rhombohedral PtCoO₂(011̄2)/orthorhombic InS(101) interface by r2SCAN+rVV10 with HSE06 band edges (remark: this method failed a lab check: a barrier's change between two metals on one substrate) => electron Schottky barrier 0.799 eV, hole Schottky barrier 1.09 eV
Ge(111) contacted by CoGa by r2SCAN with HSE06 band edges (remark: this method failed a lab check: a barrier's change between two nitrides or other such compounds on Si or Ge) => electron Schottky barrier 0.553 eV, hole Schottky barrier 0.0996 eV
P-6m2 NbN(10-10) on P21/c Ag2SiS3(001) by r2SCAN+rVV10 => shortest interatomic distance across the interface 2.29 Å, interface dipole Δ -0.0824 eV
SiO₂(101) (P4₁2₁2) on a trigonal BaMg₂Sb₂(0001) substrate by r2SCAN+rVV10 with HSE06 band edges => valence band offset (film relative to the substrate) -4.59 eV, conduction band offset (film relative to the substrate) 1.80 eV
ThSi2 [P6/mmm] by DFT (r2SCAN) => total magnetic moment per atom 0.00 μB per atom
trigonal Zn₂CaAs₂ [P3̄m1, trigonal] by an estimate of the branch point (r2SCAN) => E_CNL − E_V 0.06 eV
hexagonal NbSe₂(0001)/trigonal Mg₄Nb₂O₉(0001) by r2SCAN+rVV10 (remark: this method failed a lab check: work of separation) => interfacial work of separation 0.447 J m-2
orthorhombic PdBa₂O₃ [Immm, orthorhombic] by DFT (r2SCAN) => MCIA on SrTiO₃(001) (mismatch ≤ 2%) 107 Å², misfit strain for the best simple lattice match to SrTiO₃(001) 4.8 %
hexagonal Ti₅Si₃(0001)/hexagonal WC(112̄0), lattice match 2 by r2SCAN+rVV10 => interfacial work of separation 4.50 J m-2, shortest interatomic distance across the interface 1.90 Å, contact potential difference -1.79 eV
orthorhombic MgTe₂O₅(010) on a tetragonal SnO₂(101) substrate by r2SCAN+rVV10 with HSE06 band edges => valence band offset (film relative to the substrate) 1.80 eV, conduction band offset (film relative to the substrate) 2.22 eV
monoclinic In₂Ge₂O₇(110)/cubic MgSe(100) by r2SCAN+rVV10 => interfacial work of separation 1.04 J m-2, shortest interatomic distance across the interface 2.02 Å, interface dipole Δ 0.674 eV
tetragonal RbN₃(001) on a tetragonal Cu₂HgSiTe₄(001) substrate by r2SCAN+rVV10 with HSE06 band edges => valence band offset (film relative to the substrate) -2.51 eV, conduction band offset (film relative to the substrate) 2.36 eV
Ni(001)/LiCl(001) interface by r2SCAN+rVV10 (remark: this method failed a lab check: a work of adhesion's change between two substrates) => interfacial work of separation 0.550 J m-2, interfacial work of adhesion (bounded above by 2γ of the metal) 0.554 J m-2, equilibrium contact angle 144 degrees
rhombohedral Fe₂O₃(0001) on a cubic InP(111)B substrate by r2SCAN+rVV10 with HSE06 band edges => valence band offset (film relative to the substrate) -1.23 eV, conduction band offset (film relative to the substrate) 0.833 eV
cubic Rh(100)/rhombohedral B₆O(011̄2), lattice match 2 by r2SCAN+rVV10 (remark: this method failed a lab check: work of separation) => interfacial work of separation 3.72 J m-2
CdSe(101̄0) contacted by Mg by DFT (r2SCAN) => interfacial energy σ -1.18 J m-2